{"formula": "6H-ZnS", "sg": "P63mc", "case": "Fe on Zn's site, site 2b at 1/3 2/3 0.83", "xc": "r²SCAN with HSE06 band edges", "remark": "further charges may be stable", "ZPL energy for electron capture by the +1 charge state [eV]": 2.29, "relaxation energy for electron capture in charge state +1 [eV]": 0.26, "⟨ħω⟩ (e⁻ capture, initial q = +1) [meV]": 35, "lower bound on the Huang–Rhys factor S for electron capture in charge state +1": 7.2, "classical barrier for electron capture by multiphonon emission at a center of charge +1 [eV]": 4.03, "photoluminescence peak energy for radiative recombination of a conduction-band electron with the defect in charge state +1 [eV]": 2.03}